4H-silicon carbide, Cl–Si complex (Cl(C)–Si(C)), 4H host, defect of charge +3 at the C site having 4 Si atoms 1.89 Å away
functional: r2SCAN
remark: such values missed their lab check; the frozen core may make Si's shifts 10 to 20% too large
Si 2p XPS binding energy shift from the pristine host (initial-state approximation, one atom 1.5 Å away from the defect center): 1.36 eV
Si 2p XPS binding energy shift from the pristine host (initial-state approximation, one atom 1.6 Å away from the defect center): -1.51 eV
initial-state ΔBE(Si 2p) w.r.t. perfect crystal (one atom at r = 2.7 Å from defect center, 3rd highest value of 3 site types at this r): 0.53 eV
initial-state ΔEB(Si 2p) w.r.t. perfect crystal (one atom at r = 2.7 Å from defect center, 2nd highest value of 3 site types at this r): 0.60 eV
silicon 2p initial-state core-level shift (CLS) in binding energy with respect to the pristine crystal, for the one atom with the highest value among 3 inequivalent types 2.7 Å from the center of the defect: 2.00 eV
Si 2p XPS binding energy shift from the pristine host (initial-state approximation, one atom 2.8 Å away from the defect center): 2.03 eV

diamond cubic silicon, Se–Ni complex (Se(Si)–Ni(i)), q = +2
functional: r2SCAN
remark: such values missed their lab check; one k-point can split like atoms by about 0.3 eV; the frozen core may make Si's shifts 10 to 20% too large
average change in silicon 2p binding energy from its perfect-crystal value for 2 atoms 2.2 Å from the defect center (initial-state approximation): 1.29 eV
Si 2p XPS binding energy shift from the pristine host (initial-state approximation, one atom 3.0 Å away from the defect center): 1.37 eV
average change in silicon 2p binding energy from its perfect-crystal value for 2 atoms 3.1 Å from the defect center (initial-state approximation): 0.72 eV
initial-state Si 2p BE shift vs. pristine bulk (2-atom average, 3.5 Å from defect center, 3rd highest value of 3 site types there): 0.61 eV
initial-state ΔEB(Si 2p) w.r.t. perfect crystal (one atom at r = 3.5 Å from defect center, 2nd highest value of 3 site types at this r): 0.70 eV
silicon 2p initial-state core-level shift (CLS) in binding energy with respect to the pristine crystal, for the one atom with the highest value among 3 inequivalent types 3.5 Å from the center of the defect: 1.43 eV

zinc blende Si0.5Ge0.5, Ir atom occupying a Si lattice site (Ir(Si)), ordered alloy phase, net charge -1
functional: r2SCAN
remark: such values missed their lab check; metastable, as the same atoms form a lower defect; the ground state's spin is unsure; one k-point can split like atoms by about 0.3 eV; the frozen core may make Si's shifts 10 to 20% too large
average change in silicon 2p binding energy from its perfect-crystal value for 3 atoms 3.8 Å from the defect center (initial-state approximation): -0.34 eV
average change in silicon 2p binding energy from its perfect-crystal value for 6 atoms 3.9 Å from the defect center (initial-state approximation): -0.25 eV
average change in silicon 2p binding energy from its perfect-crystal value for 3 atoms 4.1 Å from the defect center (initial-state approximation): -0.43 eV